DFT results

MgCuP (space group Pnma, No. 62) was studied in r2SCAN+rVV10, where its mass density equals 4.52 g cm⁻³, its signed distance to the hull of all other phases (positive above) equals -21 meV atom⁻¹ and its cohesion energy equals 3.68 eV per atom.
C$_{3}$O$_{3}$N$_{3}$Cl$_{3}$ (space group C2, No. 5) was studied in r2SCAN+D4, where its mass density equals 1.97 g cm⁻³ and its signed distance to the hull of all other phases (positive above) equals 314 meV atom⁻¹.